{"compound": "GaAl2As3", "space_group": "I-4m2", "method": "DFT (r2SCAN)", "compression modulus [GPa]": 75}
{"compound": "rhombohedral HfSnPb2O6", "space_group": "R3m", "method": "SCAN", "m_h* (harmonic average over directions) [m_0]": 0.853}
{"compound": "rhombohedral Al4NPAs2", "space_group": "R3m", "method": "DFT (PBE)", "density [g/cm^3]": 3.242, "mean nearest-neighbour distance [Å]": 2.238, "lattice parameter along the a axis [Å]": 3.792, "lattice parameter c [Å]": 37.36, "average distance from the Al site to its first coordination shell [Å]": 2.316}
{"compound": "orthorhombic Si2GeO6", "space_group": "C222", "method": "DFT (r2SCAN)", "remark": "doubtful", "m_h* (harmonic average over directions) [m_0]": 3.085}
{"compound": "monoclinic W3V2C2N3", "space_group": "Pm", "system": "(001) in-plane biaxial strain of +3%", "method": "DFT-LDA", "atomic volume [Å³ per atom]": 9.8}
{"compound": "rhombohedral Mo3Zr3Si2", "space_group": "R32", "system": "(0001) in-plane biaxial strain of +2%", "method": "DFT-LDA", "calculated energy band gap [eV]": 0.00}
{"compound": "tetragonal Pd2GdP2", "space_group": "I4/mmm", "method": "DFT (r2SCAN)", "max. atomic spin moment m_s [Bohr magnetons]": 6.780}
{"compound": "NdFe4C", "space_group": "Pnma", "method": "DFT (PBE)", "lattice parameter along the a axis [Å]": 5.512, "length of lattice vector b [Å]": 5.089, "lattice parameter c [Å]": 11.15}
{"compound": "hexagonal LiNaO", "space_group": "P6_3/mmc", "method": "DFT (PBE)", "effective mass of electrons [m_0]": 0.40}
{"compound": "monoclinic CrMo5W2N8", "space_group": "Pm", "system": "uniaxial [010] strain of -2%", "method": "DFT (PBE)", "DOS within ~0.4 eV of E_F [states/eV per atom]": 0.427}
{"compound": "trigonal Ni4PtFe", "space_group": "P3m1", "system": "(0001) in-plane biaxial strain of -1%", "method": "DFT (PBEsol)", "lattice parameter along the a axis [Å]": 2.535, "lattice parameter c [Å]": 12.33, "density [g/cm^3]": 11.76, "mean nearest-neighbour distance [Å]": 2.459, "shortest bond length from Ni to its first coordination sphere [Å]": 2.436, "longest Ni–X distance (X = first-shell neighbor) [Å]": 2.675}
{"compound": "hexagonal AlGaIn2S6", "space_group": "P-6m2", "method": "SCAN", "calculated energy band gap [eV]": 0.77}